First-principles data

crystal & symmetry & system & method & result \\
\hline
Ag$_8$Cu$_8$Hg$_7$MnGe$_8$S$_{32}$ & I$\bar{4}$, tetragonal & - & r²SCAN & bulk modulus B 69 GPa \\
Ti3InB & Pm-3m & (100) surface & r²SCAN & surface energy σ 1.99 J m-2 \\